| Crystal | Space group | expt. | Theory | Remark | Magnetization M [μB per atom] |
|---|---|---|---|---|---|
| D03 triiron silicide | - | saturation moment per atom 1.27 μB (D0_3, 6.5 K, bulk, prepared at 800 C) | DFT-LDA | - | 0.98 |
| monoclinic Ti2Si2O7 | C2/m, monoclinic | - | DFT (r2SCAN) | doubtful: it relaxed to a cell whose proportions differ from the given one's by over 8% | 0.18 |
| Ba2ZrFeO6 | Fm-3m | - | MS-B86bl | - | 0.20 |
| tetragonal Fe2Sb | P4/nmm, tetragonal | - | WC | - | 1.61 |